Calculated properties

| Compound | Space group | Case | Theory | Remark | Result |
|---|---|---|---|---|---|
| the gas-phase reaction CuCl → Cu + Cl | - | - | RPBE//PBE0-D3(BJ) | - | reaction enthalpy at 298 K 344.1 kJ/mol |
| dissociative ionization of gas-phase TaH2Cl2 by electron impact to give TaHCl2⁺ + H + 2e⁻ | - | - | ωB97M-V//ωB97X-D3(BJ) | not checked against measurements | thermochemical threshold energy at 0 K 10.84 eV |
| gas-phase dissociative electron attachment e⁻ + Fe(allyl) → Fe⁻ + allyl | - | - | CCSD(T)//ωB97X-D3(BJ) | not checked against measurements; a ground state's spin is unsure | thermochemical threshold energy at 0 K 1.40 eV |
| cubic Al | Fm-3m | brittle cleavage parallel to the (100) crystallographic plane, interlayer spacing 1.99 Å at the cleavage plane | r2SCAN | - | rigid separation energy (at a rigid opening of 0.15 Å) 0.063 J/m²; rigid separation energy (at a rigid opening of 0.3 Å) 0.222 J/m²; rigid separation energy (at a rigid opening of 0.45 Å) 0.435 J/m²; rigid separation energy (at a rigid opening of 0.6 Å) 0.671 J/m²; rigid separation energy (at a rigid opening of 0.8 Å) 0.982 J/m²; rigid separation energy (at a rigid opening of 1.05 Å) 1.300 J/m² |
| amorphous phase of Zn2SiO4 | - | reaction Zn-O + H2O → Zn-OH + H-O of one molecule with one Zn-O bond, at one 1.9 Å bond picked as typical, with the attacked Zn bonded to 4 O, and the leaving O to 1 Si and 2 Zn at angles of 113° and 119° to the bond, at the transition state | r²SCAN+rVV10 | a learned potential made the glass; other bonds change too; the attacked bond doesn't fully break; a higher saddle may lie on the way | distance from the attacked Zn to the leaving O 2.05 Å; distance from the attacked Zn to the molecule's O 2.14 Å; distance from the molecule's O to the transferred H 2.01 Å; distance from the leaving O to the transferred H 0.97 Å |
| [HfCl2(OH)2(H2O)2] = [HfCl2(OH)3(H2O)]⁻ + H⁺ in aqueous solution | - | - | ωB97M-V/C-PCM//B3LYP-D4 with no outer waters and a literature proton hydration energy | the same calculation in ωB97M-V/SMD missed its lab check | pKa at 25 °C 0.8 |
| Al at the Σ7 (321)[-111] symmetric tilt grain boundary in bcc Mo | - | most favorable segregation site, 1 solute per 0.93 nm² | r2SCAN | - | shortest Al-Mo distance from the solute 2.55 Å; Bader charge of the Al solute 1.16 e; Voronoi volume of the Al solute 15.4 Å³ |
| gaseous triethylamine (NEt3) | - | C atom (bonded to 2 H, N and C; one of 3 alike), gas phase, single molecule | r²SCAN+rVV10 | - | shortest bond length C-H 1.09 Å; longest bond length C-H 1.11 Å; bond length C-N 1.46 Å; bond length C-C 1.52 Å |
| cubic NaCl | Fm-3m | brittle cleavage parallel to the (111) crystallographic plane, complementary Na- and Cl-terminated surfaces, initial interplanar distance 1.62 Å at the cleavage plane | r2SCAN | - | traction (at a rigid opening of 0.15 Å) 3.14 GPa; traction (at a rigid opening of 0.3 Å) 5.85 GPa; traction (at a rigid opening of 0.45 Å) 7.84 GPa; traction (at a rigid opening of 0.6 Å) 9.42 GPa; traction (at a rigid opening of 0.8 Å) 10.9 GPa; traction (at a rigid opening of 1.05 Å) 11.7 GPa |
| OSG (SiCOH) with one methyl group per three Si atoms (modeled as Si30C10O55H30) | - | reaction Si-O + H2 → Si-H + H-O of one molecule with one Si-O bond, representative scissile bond of 1.61 Å, attacked Si center 4-fold coordinated by O, departing O 2-fold by Si with a bond angle of 142° | r²SCAN+rVV10 | the glass is a bond-switching model | zero-point correction to the energy of the molecule beside the bond before it reacts (relative to the free gas and the empty glass) 0.03 eV; zero-point correction to the transition-state energy (relative to the free gas and the empty glass) 0.13 eV; zero-point correction to the reaction energy (from the free gas and the empty glass) 0.23 eV |
| vacancy-compensated Be-doped Pca2₁ HfO2, Be on 6.25% of cation sites and vacancies on 3.12% of O sites | - | unstressed, disorder represented by a single Hf30Be2O62 quasirandom cell | HSE06 | not checked against measurements | lattice constant a 5.228 Å; lattice constant b 5.045 Å; lattice constant c 5.065 Å |
| amorphous InGaZnO4 | - | O atom (neighbours Ga at 1.90 Å (which has 3 O), Ga at 1.94 Å (4 O), Zn at 2.12 Å (3 O), In at 2.27 Å (6 O); 2.58 Å from the defect) at an O vacancy holding two H (charge 0; as two H on metals; the missing O was bonded to 2 Ga and 1 Zn; nearest metals Ga at 1.7 Å, Ga at 1.9 Å, Zn at 2.0 Å, Zn at 3.8 Å and In at 3.9 Å) | HSE06 ΔSCF on r²SCAN geometries | not checked against measurements; a learned potential made the glass | core-level O 1s binding-energy shift (relative to its element's mean in the defect-free film) 0.64 eV |
| fragmentation of gaseous ReOCl⁺ to ReCl⁺ and a neutral O atom | - | - | ωB97M-V//ωB97X-D3(BJ) | not checked against measurements; includes a large, rough spin-orbit shift | dissociation energy at 0 K 5.43 eV |
| cyclo[CH2CH2CH2CH2CH]* on Al-terminated Al3Ta(110) | - | - | r²SCAN+rVV10//rev-vdW-DF2 | the same calculation in rev-vdW-DF2 missed its lab check | formation energy (against CH4(g) and H2(g)) 4.13 eV |
| amorphous phase of ZrO2 | - | one Ar atom, at the top of the barrier for crossing a ring of 5 Zr and 5 O at one periodic cell's bottleneck, centred 0.95 Å from the nearest atom of the undisturbed structure, closest gas–glass contact Ar–O 2.41 Å | r²SCAN+rVV10 | a learned potential made the glass; bonds of the glass change; a lower path may be missing | harmonic wavenumber of the guest with the glass held still (highest mode) 330 cm-1; harmonic wavenumber of the guest with the glass held still (2nd highest mode) 190 cm-1 |
| the gas-phase dissociation RuCpH(CO)⁺ → RuCpH + CO⁺ | - | - | ωB97M-V//ωB97X-D3(BJ) | not checked against measurements | dissociation energy at 0 K 8.94 eV |